Simulation summary

Cl vacancy diffusion in sodium tetrachlorogallate in P2_12_12_1 (ion charge: -1, path: the easiest that leads in all three directions) was studied in r2SCAN+rVV10 on a learned potential's paths, where its Em (3D) equals 0.74 eV.